MGGAC predicts that a (100)-oriented PtCs2F4Cl2 surface (I4/mmm) (10.4 Å thick layer) has an ionisation energy of 7.40 eV. GGA-PBEsol predicts that a (101)-oriented Li4SSe surface (P4/mmm) (6.7 Å thick layer) has an ionisation energy of 4.60 eV. LDA gives a (010)-oriented HfTlS2F surface (P2_1/m) (7.3 Å thick layer) an ionisation energy of 6.12 eV. r2SCAN+rVV10+SOC gives a 2D sheet of 14H-PbI2 (4-layer-thick film) an ionisation energy of 6.21 eV.